Calculated properties

PET-MAD gives the (110) surface of NiRh2Sb3Te3 (Pmn2_1, No. 31) an adsorption energy of whole H2 by a learned potential, which relaxed the structures of -0.14 eV.